Computed values

compound & symmetry & system & theory & remark & result \\
\hline
amorphous In-Ga-Zn-O (In:Ga:Zn = 2:3:1) & - & In atom (bonded to 5 O; to 6 O without the defect; 2.34 Å from the defect) at an O vacancy (charge +2; the missing O was bonded to 4 In; nearest metals In at 2.0 Å, In at 2.3 Å, In at 2.3 Å, In at 2.4 Å and Ga at 3.8 Å) & DFT-r2SCAN & such values missed their lab check, which had only other elements; a learned potential made the glass; includes a lasting rearrangement of the glass & nuclear quadrupole interaction constant C_Q(¹¹⁵In) -97 MHz; electric field gradient asymmetry parameter 0.74 \\
non-crystalline In-Zn oxide of metal composition In:Zn = 1:1 & - & Zn atom (bonded to 4 O at 1.92 to 2.01 Å), quenched, defect-free, sample ID 6 & HSE06 on r²SCAN geometries & such values missed their lab check; a learned potential made the glass & ⁶⁷Zn C_Q 20.7 MHz \\
a single Au adatom at a B step (with a triangular microfacet) of Ir(111) & - & - & transition-state theory on PBEsol with r²SCAN+rVV10's prefactor & the same calculation in r2SCAN+rVV10 missed its lab check on barriers & terrace hopping rate per path at 25 °C 1.2e+09 s⁻¹; terrace hopping rate per path at 100 °C 4.9e+09 s⁻¹; terrace hopping rate per path at 250 °C 2.4e+10 s⁻¹; terrace hopping rate per path at 400 °C 5.7e+10 s⁻¹ \\
cubic diamond (C) & - & Os substitutional (Os$_{C}$), charge +1, spin 1/2, about D2d symmetry, nucleus: C with 3 C at 1.51 to 1.52 Å and 1 Os at 1.83 Å, 1.83 Å from the atom with the most spin, mean of 4 alike & DFT-HSE06 & - & isotropic HFCC for ¹³C -14.9 MHz; b(¹³C) (where A∥ = a + 2b) 1.26 MHz; net unpaired spin inside the atomic Voronoi polyhedron 0.011 electrons; integrated s spin density inside the atomic PAW sphere -0.002 electrons; atomic p spin population ρ$_p$ (PAW sphere) -0.010 electrons \\
elementary step SiClN(CH$_3$)$_2$* + * → N(CH$_3$)$_2$* + SiCl* on Si-terminated Mo$_5$Si$_3$(110) & - & - & optB88-vdW//rev-vdW-DF2 & the same calculation in rev-vdW-DF2 missed its lab check & barrier height from the adsorbed reactant to the transition state 0.95 eV \\
single Cd atom on free-standing monolayer 1H-TaS$_2$ with one S of the top layer substituted by O & - & in its adsorbed configuration, reached from the upper face & rev-vdW-DF2 & - & q$_{Bader}$(Cd) 0.56 e; atomic moment of cadmium by Hirshfeld analysis 0.15 μ_B; net spin moment 0.18 μ_B; nearest-neighbor Cd–O distance 2.58 Å; nearest-neighbor Cd–S distance 2.83 Å \\
splitting of N$_2$H$_4$* into 2 NH$_2$* on the ruthenium (10$\bar{1}$5) facet bearing an acetylacetonate (acac) adlayer of 1.8 ligands per nm² & - & 1.69 nm² cell, acac: acetylacetonate & harmonic transition-state theory on rev-vdW-DF2 & this method missed its lab check on clean surfaces' barriers & 200 °C forward rate constant, log10(k/s⁻¹) 9.6; 300 °C forward rate constant, log10(k/s⁻¹) 10.3; 400 °C forward rate constant, log10(k/s⁻¹) 10.8; lg(k$_{rev}$/s⁻¹) at 300 °C, site-normalised, unit coverages -9.4 \\
monoclinic ZrO2 & P21/c & Ca on Zr's site next to a vacancy of O, charge -1, spin 1/2, on the O site with 3 Zr at a mean 2.09 Å, about C1 symmetry, nucleus: Zr with 6 O at 2.04 to 2.26 Å, with the most spin & DD-PBE0 on HSE06 geometries & not checked against measurements & quadrupolar coupling constant of ⁹¹Zr -48.3 MHz \\
zinc-blende InP & F-43m & Li on In's site, charge -2, Td symmetry, local vibrational mode: the highest of 3, 3-fold degenerate & DFT-r2SCAN & - & kinetic energy distribution (KED) fraction for the Li atom in the defect 0.78; fraction of the mode's kinetic energy on a P atom 2.45 Å from the defect's Li atom (largest fraction among 3 such atoms) 0.05; mode KE fraction on one P at 2.45 Å from defect Li (2nd highest of 3 values) 0.05; kinetic energy fraction of the mode localised on the 3rd largest contributor of the 3 P neighbours at 2.45 Å from the defect Li 0.05; kinetic energy distribution (KED) fraction for one phosphorus atom 2.46 Å from the defect's lithium 0.05 \\
TiCl4 adsorbed on Al-terminated γ-TiAl(110) precovered with 17.5 Al per nm² & - & periodic surface cell of 1.37 square nanometres & optB88-vdW//rev-vdW-DF2 & the same calculation in rev-vdW-DF2 missed its lab check on clean surfaces & adsorption energy ΔE$_{ads}$ (exothermic negative) -1.00 eV; adsorption energy difference from the bare surface (positive if weaker) 1.50 eV \\
bare Mo(110) surface & - & C atom (bonded to H and C, and to 3 Mo of the surface; one of 2 alike) of intact adsorbed C2H2, adsorption density 0.89 nm⁻² & RPBE ΔSCF on r²SCAN+rVV10 geometries & not checked against measurements & C 1s core-level shift relative to C bonded to H and C in gas-phase C$_2$H$_2$ (adsorbate-free surface's work function added) -3.23 eV \\
initially bare Si0.5Ge0.5(100), with buckled dimers (p(2×2)), after adsorbing 19.6 O per nm² & - & reaction 1/2 O2(g) → O(surface), 1.23 nm² cell & HSE06//r²SCAN+rVV10 & r2SCAN+rVV10 missed its lab check on metals; a rebuilt layer, which a real surface needn't reach; one random arrangement of the alloy & mean reaction energy between zero coverage and this coverage -3.90 eV; mean energy of reaction for raising the coverage from 13.1 per nm² to this value -3.67 eV \\
zirconium boride (ZrB$_2$) & P6/mmm & added Ag atom, on a B site, having kicked out the B atom & DFT-r2SCAN & - & Ag magnetic moment 0 μ_B; relaxation volume 28.7 Å³; shortest Ag-B interatomic distance 2.09 Å; shortest Ag-Zr interatomic distance 2.67 Å \\
zinc-blende GaP & F-43m & interstitial Ru, in the lowest form on its migration path & DFT-HSE06 & not checked against measurements & elastic dipole P at charge 0, with P$_{ij}$ = P δ$_{ij}$ (positive for expansion of the host) 4.5 eV \\
tungsten sulfide (WS$_2$) & - & primary knock-on sulfur atom, 2H polytype, coordinated by 3 W, 150-atom supercell, T = 0 K, r2SCAN+rVV10 lattice parameters, recoil direction about 3° from [10$\bar{1}$0] and 65° from the direction to a bonded neighbor, impact parameter 1.4 Å with the W atom 3.7 Å ahead & r²SCAN molecular dynamics & - & peak kinetic energy of any non-PKA atom (22.6 eV recoil) 3.1 eV \\
IM2 in H2O-driven scission of the Si–O bond of the SiO$_2$ model cluster Si(OH)$_3$–OSi(OH)$_2$F in water & - & 3 further explicit waters, in pure water, associative path; at this point: adduct & ωB97M-V/SMD//B3LYP-D4 & - & bond order (Wiberg) of the Si–O linkage to the departing fragment 0.53; central Si atomic charge (IAO) 1.88 e; charge of the departing O atom in the intrinsic atomic orbital basis -1.04 e \\
wurtzite ZnO & P63mc & S on O's site, in its lowest form at each charge & DFT-HSE06 & not checked against measurements & lowest principal elastic dipole moment at charge 0 (positive sign: defect expands the lattice) 11.0 eV; intermediate eigenvalue of the elastic dipole tensor in charge state 0 (positive for lattice expansion) 11.0 eV; largest principal value of the elastic dipole tensor in charge state 0 (positive for lattice expansion) 11.4 eV \\
CH3N(CH2)CH2CH2N(CH3)CH3 adsorbed on Al-terminated NiAl(100) & - & - & optB88-vdW//rev-vdW-DF2 & the same calculation in rev-vdW-DF2 missed its lab check & formation energy relative to CH$_4$(g), NH$_3$(g) and H$_2$(g) 3.71 eV \\
cobalt silicide (CoSi) & P2$_1$3 & S at a vacancy trap on the Co sublattice & r²SCAN+rVV10 on rescaled r²SCAN geometries & not checked against measurements; the small cell strains the interstitial, raising its energy & log₁₀(N$_{vac}$/N$_{host}$) for a trapped S fraction of 0.5 at T = 100 °C -45.4; log₁₀(N$_{vac}$/N$_{host}$) for a trapped S fraction of 0.5 at T = 400 °C -25.5; log₁₀(N$_{vac}$/N$_{host}$) for a trapped S fraction of 0.5 at T = 800 °C -16.2 \\
ordered Ga$_{0.875}$Al$_{0.125}$As & F$\bar{4}$3m & Cr interstitial (Cr$_{i}$), atomically ordered alloy & r²SCAN with HSE06 band edges & a lower state may be missing; a further charge may be stable & highest stable charge state 1 e; lowest thermodynamically stable charge state 0.00 e \\
Si(110), with one H on each top Si atom, after replacing 0.8 H per nm² by I & - & 1.25 nm² cell & r²SCAN+rVV10 & from a provisional projection & mean I-Si ICOHP for added iodine bonded to 1 Si -5.08 eV; average I–Si ICOBI of added I atoms coordinated to 1 Si 0.91 \\
alpha-Al$_2$O$_3$ & - & pair made of Ca at the Al position and Hf at the Al position (Ca$_{Al}$–Hf$_{Al}$), charge +1, spin 1/2, about C1 symmetry, nucleus: Hf with 6 O at 2.00 to 2.07 Å, part of the defect, 5.35 Å from the atom with the most spin & PBEsol on HSE06 geometries & - & net unpaired spin inside the atomic Voronoi polyhedron 0.000 electrons \\
hydroxylated m-HfO$_2$($\bar{1}$11) (2.3 terminal OH and 2.3 μ-OH per nm²) & - & band of the C-H stretch of CH2 bonded to C and Ga (mixed with the C-H stretch of CH3 bonded to C; the higher in wavenumber of 2 such; one mode per cell) at the reacting site after the step O-H* + GaEt3 → O-GaEt2* + C2H6, slab model with a cell area of 1.3 nm² & DFT-PBEsol & such values missed their lab check in r2SCAN+rVV10; the product may have lower forms & ν̃_harm 2962 cm-1 \\
VSi2 & P6222 & free-standing 2.32 nm thick (0001) film, 11 atomic layers, 300 K, current along [10-10] & PBEsol on rescaled r²SCAN geometries & not checked against measurements & width-normalized ballistic conductance at ΔE$_F$ = -0.2 eV 9.82 G₀/nm; width-normalized ballistic conductance at ΔE$_F$ = -0.1 eV 9.84 G₀/nm; width-normalized ballistic conductance at ΔE$_F$ = +0.1 eV 10.1 G₀/nm; width-normalized ballistic conductance at ΔE$_F$ = +0.2 eV 8.54 G₀/nm \\
gaseous MnF3 & - & name: manganese trifluoride & G0W0@ωB97X-D3(BJ)//ωB97X-D3(BJ) & not checked against measurements & IE of occupied level 1, numbered from the top with degenerate levels merged 12.8 eV; IE of occupied level 2, numbered from the top with degenerate levels merged 13.5 eV; IE of occupied level 3, numbered from the top with degenerate levels merged 13.9 eV; IE of occupied level 4, numbered from the top with degenerate levels merged 14.1 eV; IE of occupied level 5, numbered from the top with degenerate levels merged 14.7 eV; IE of occupied level 6, numbered from the top with degenerate levels merged 15.2 eV \\
non-crystalline In-Zn oxide of metal composition In:Zn = 5:1 & - & In atom (neighbours O at 2.14, 2.19, 2.23, 2.27 and 2.50 Å; H at 1.79 Å; nearest metal In at 3.30 Å; 1.79 Å from the defect) at interstitial H (charge -1; as H on metal; nearest metals In at 1.8 Å, In at 2.2 Å, In at 2.8 Å, In at 3.0 Å and In at 3.3 Å) & DFT-r2SCAN & such values missed their lab check, which had only other elements; a learned potential made the glass; the structure isn't a minimum in HSE06; usually not the lowest form at this charge & nuclear quadrupole interaction constant C_Q(¹¹⁵In) -342 MHz; electric field gradient asymmetry parameter 0.07 \\
gallium nitride (GaN) & - & pair made of Mg at the Ga position and Mn at the Ga position (Mg$_{Ga}$–Mn$_{Ga}$), global-minimum configuration found for each charge state & DFT-HSE06 & not checked against measurements & V$_{rel}$ (q = -1, E$_F$ = VBM) 4.4 Å³; relaxation volume ΔV$_{rel}$ of the -1 charge state, Fermi energy at the conduction band edge -1.7 Å³; rate of change of the formation energy with equibiaxial tensile strain in (001), charge -1, Fermi level at the top of the valence band -112 meV/%; minimum ∂E$_{form}$/∂ε over orientations, uniaxial tension along [100] with lateral relaxation, charge state -1, Fermi level at E$_v$ -53 meV/%; formation energy change per unit tensile strain under [100] uniaxial stress, highest value over orientations, q = -1, E$_F$ at the valence band maximum -30 meV/% \\
gaseous Y(OAc)3 & - & name: tris(acetato)yttrium & binary-encounter-Bethe (BEB) theory on G0W0 levels//ωB97X-D3(BJ) & not checked against measurements & σ$_{ion}$ (total, electron impact, 12 eV) 0.317 Å²; σ$_{ion}$ (total, electron impact, 15 eV) 2.26 Å²; σ$_{ion}$ (total, electron impact, 20 eV) 7.48 Å²; σ$_{ion}$ (total, electron impact, 30 eV) 15.9 Å²; σ$_{ion}$ (total, electron impact, 50 eV) 24.0 Å²; σ$_{ion}$ (total, electron impact, 70 eV) 26.6 Å² \\
reaction Rh(CH2CHCHCH2)(Cp)* → Rh(CH2CHCCH2)(Cp)* + H* on Rh(111) precovered with 5.7 NH per nm² & - & periodic surface cell of 1.57 square nanometres & harmonic transition-state theory on r²SCAN+rVV10//rev-vdW-DF2 & the same calculation in rev-vdW-DF2 missed its lab check on clean surfaces' barriers; an adsorbate's ring lies on the surface, and has nearly left its metal; an adsorbed state may be short-lived; the slab's lower magnetic state isn't used; may be too fast, as any rise to the separated fragments isn't counted & 200 °C forward rate constant, log10(k/s⁻¹) 1.2; 300 °C forward rate constant, log10(k/s⁻¹) 3.2; 400 °C forward rate constant, log10(k/s⁻¹) 4.7 \\
zinc-blende GaAs & F-43m & O on As's site next to a vacancy of Ga, net spin 2 μB at charge 0 and 1 μB at charge -1 & DFT-r2SCAN & this method missed its lab check & (0/1-) acceptor level above the valence band 0.04 eV; (0/1-) acceptor level below the conduction band 0.92 eV \\
rhombohedral LaAlO$_3$ & - & H interstitial (H$_{i}$), spin magnetic moments of 1 and 0 μB in charge states 0 and -1, respectively & DFT-HSE06 & one charge is never the lowest (negative U); one vibration describes it poorly; such values missed their lab check & Huang–Rhys factor for lattice relaxation after the charge-state change -1 → 0, evaluated in charge state 0 26; effective phonon frequency ħΩ for charge state 0 in the 0/-1 configuration coordinate diagram 47 meV; Huang–Rhys factor for lattice relaxation after the charge-state change 0 → -1, evaluated in charge state -1 40; effective phonon frequency ħΩ for charge state -1 in the 0/-1 configuration coordinate diagram 48 meV; emission bandwidth at 0 K for hole capture by a center of charge -1 0.47 eV \\
non-crystalline In-Ga oxide of metal composition In:Ga = 2:1 & - & O atom (neighbours Ga at 1.90 Å (which has 4 O), In at 2.13 Å (5 O), In at 2.29 Å (6 O); 2.23 Å from the defect) at an O vacancy (charge +1; the missing O was bonded to 2 In and 1 Ga; nearest metals In at 2.0 Å, Ga at 2.0 Å, In at 2.0 Å, In at 3.5 Å and In at 3.9 Å) & LAK on r²SCAN geometries & a learned potential made the glass; the structure isn't a minimum in HSE06; it may ionize in a larger cell; this form is never the stable one in HSE06 & local s spin magnetization inside the PAW sphere 0.005 electrons; p-electron spin moment of the atom within its PAW sphere 0.049 electrons \\